tetragonal (P42/nmc) HfO2 with Yb on 18.8% of the cation sites and compensating vacancies on 4.69% of the O sites, stress-free, one quasi-random Hf26Yb6O61 cell by r2SCAN+rVV10 (remark: not checked against measurements; the tetragonal cell is distorted, and is tetragonal only on average; nearer to cubic than to tetragonal) → shortest edge length of the pseudo-cubic unit cell 5.101 angstrom, intermediate pseudocubic lattice parameter 5.104 angstrom, maximum pseudocubic lattice parameter 5.105 angstrom
monoclinic (P21/c) ZrO2 with Mg on 3.12% of the cation sites and compensating vacancies on 1.56% of the O sites, clamped to the polar phase's (001) plane at -2% biaxial strain, in its own lowest orientation, one quasi-random Zr31MgO63 cell by r²SCAN (remark: not checked against measurements) → shortest edge length of the pseudo-cubic unit cell 4.969 angstrom, intermediate pseudocubic lattice parameter 5.171 angstrom, maximum pseudocubic lattice parameter 5.405 angstrom
P21/c Hf0.5Zr0.5O2 with 3.12% of the cations replaced by Sc and 3.12% by Ta, cell and ions relaxed to zero stress, single Hf15Zr15ScTaO64 SQS cell by r²SCAN (remark: not checked against measurements) → shortest edge length of the pseudo-cubic unit cell 5.127 angstrom, intermediate pseudocubic lattice parameter 5.196 angstrom, maximum pseudocubic lattice parameter 5.306 angstrom
Hf0.5Zr0.5O2 with the monoclinic P21/c structure, Ga acceptors on 12.5% of the cation sublattice, O-site vacancies (3.12%) providing charge compensation, on a (111) polar-phase template at 0% epitaxial strain, in its own energetically favored orientation, one Hf14Zr14Ga4O62 quasirandom configuration by r2SCAN+rVV10 (remark: not checked against measurements; the monoclinic phase is strongly distorted) → shortest edge length of the pseudo-cubic unit cell 5.064 angstrom, intermediate pseudocubic lattice parameter 5.144 angstrom, maximum pseudocubic lattice parameter 5.372 angstrom
m-phase Hf0.5Zr0.5O2 (P21/c) with a titanium content of 6.25% of all cations, on a (001) polar-phase template at +1% epitaxial strain, in its own energetically favored orientation, one Hf15Zr15Ti2O64 quasirandom configuration by GGA-PBEsol (remark: not checked against measurements) → shortest edge length of the pseudo-cubic unit cell 5.064 angstrom, intermediate pseudocubic lattice parameter 5.215 angstrom, maximum pseudocubic lattice parameter 5.286 angstrom
lanthanum-doped tetragonal HfO2 (space group P42/nmc) with La on 6.25% of its cation sites and compensating vacancies on 1.56% of its O sites, on a (001) polar-phase template at -2% epitaxial strain, in its own energetically favored orientation, one Hf30La2O63 quasirandom configuration by GGA-PBEsol (remark: not checked against measurements; the tetragonal cell is distorted, and is tetragonal only on average) → shortest edge length of the pseudo-cubic unit cell 4.943 angstrom, intermediate pseudocubic lattice parameter 5.154 angstrom, maximum pseudocubic lattice parameter 5.223 angstrom
(La,Gd):ZrO2, tetragonal P42/nmc, 6.25% La plus 6.25% Gd cation-site substitution with compensating vacancies on 3.12% of O sites, cell and ions relaxed to zero stress, single Zr28La2Gd2O62 SQS cell by GGA-PBEsol (remark: not checked against measurements) → shortest edge length of the pseudo-cubic unit cell 5.133 angstrom, intermediate pseudocubic lattice parameter 5.133 angstrom, maximum pseudocubic lattice parameter 5.172 angstrom
t-phase (P42/nmc) ZrO2 with Si dopants on 6.25% of cation sites and non-charge-compensating vacancies on 3.12% of O sites, cell and ions relaxed to zero stress, single Zr30Si2O62 SQS cell by DFT-LDA (remark: not checked against measurements) → shortest edge length of the pseudo-cubic unit cell 5.012 angstrom, intermediate pseudocubic lattice parameter 5.043 angstrom, maximum pseudocubic lattice parameter 5.056 angstrom